Computed values

Au1 Hf1 Si1 (space group Pnma)
functional: r²SCAN
worst-axis resistivity scaling figure of merit ρ_0 × λ: 25.2 ×10⁻¹⁶ Ω m²

Co1 La4 Pt3 (space group Pmm2)
functional: r²SCAN
average atomic basin volume of lanthanum from Bader analysis: 22.4 Å^3
average atomic basin volume of platinum from Bader analysis: 28.6 Å^3
average atomic basin volume of cobalt from Bader analysis: 22.5 Å^3

ThRu2GeSi (space group I4mm)
functional: r²SCAN
N(E_F) with SOC: 0.46 per eV per atom

PtZn5 (space group Cmmm)
functional: r²SCAN
width of the hyperbolic frequency range: 0.00 eV
mean ε2 over 800–2500 nm (interband only, no Drude term): 36

CoAl6Ge2 (space group P-62m)
functional: r²SCAN
worst-axis resistivity scaling figure of merit ρ_0 × λ: 30.6 ×10⁻¹⁶ Ω m²

Ba1 Ca2 O8 Os1 (space group P1̄)
functional: r2SCAN+SOC
magnitude of the valence-band spin splitting: 0.00 meV
spin-splitting parameter α of the valence band: 0.00 eV Å
spin splitting of the conduction band: 0.00 meV
spin-splitting coefficient α for conduction electrons: 0.00 eV Å

F6 In2 Si1 (space group P6₃mc)
functional: r²SCAN
in-plane (ab) electron effective mass: 1.5 m_e
m_e* along c: 0.94 m_e

Hf2 Mg1 Pd9 (space group P4/mmm)
functional: r²SCAN
volume-normalized absorption cross section of a small nanosphere in water (400–700 nm): 8.9 μm²/μm³
volume-normalized absorption cross section of a small nanosphere in water (700–1350 nm): 3.7 μm²/μm³

Ac3 Al2 O9 Ti1 (space group C2/m)
functional: r2SCAN+U shifted to the HSE06 gap
computed energy difference ΔE (absorption onset minus band gap): 0.39 eV
lowest photon energy with direct absorption coefficient α_dir ≥ 10 μm⁻¹: 5.94 eV
α_dir(589 nm): 0.00 per μm
ideal PCE at 0.5 μm absorber thickness (direct transitions only): 3.9 %

Ag3 F7 Zn2 (space group I4/mmm)
functional: r²SCAN
C11: 130 GPa
C12: 56.9 GPa
C13: 68.1 GPa
C33: 130 GPa
C44: 8.3 GPa
C66: 18.7 GPa

VMoAs4 (space group Cm)
functional: r²SCAN
C11: 299 GPa
C12: 66.2 GPa
C13: 64.5 GPa
C22: 228 GPa
C23: 88.6 GPa
C33: 252 GPa

Ni1 Ti2 W1 (space group P4/mmm)
functional: r²SCAN
K_0: 181 GPa

LaCoAl5 (space group P4/mmm)
functional: r²SCAN
ε″ (interband, 0.5 eV): 21
ε″ (interband, 0.75 eV): 24
ε″ (interband, 1 eV): 24
ε″ (interband, 1.25 eV): 25
ε″ (interband, 1.5 eV): 20
ε″ (interband, 2 eV): 19

K₂CmF₆ (space group Immm)
functional: r²SCAN
shortest Cm–F bond length: 2.18 Å
nearest-neighbour K–F distance: 2.66 Å

Cu2 Pt5 Ta1 (space group I4/mmm)
functional: r²SCAN
volume-normalized absorption cross section of a small nanosphere in water (400–700 nm): 9.4 μm²/μm³
volume-normalized absorption cross section of a small nanosphere in water (700–1350 nm): 3.2 μm²/μm³

Au4 Ca1 Ga1 Zn2 (space group R3̄m)
functional: r²SCAN
Ca-site V_zz: 0.08 ×10²¹ V/m²
η of the EFG at Ca: 0.00
magnitude of the Ca quadrupole coupling constant: 0.080 MHz
highest nuclear quadrupole resonance frequency of calcium: 0.017 MHz
Zn-site V_zz: 6.26 ×10²¹ V/m²
η of the EFG at Zn: 0.00